Calculated properties

| compound | symmetry | method | theoretical min. direct gap [eV] |
|---|---|---|---|
| CsCuAl2Te4 | Ima2 | hybrid DFT (HSE06) | 2.57 |
| Cs₂CaSnI₆ | P2₁/c | r2SCAN+rVV10 | 1.47 |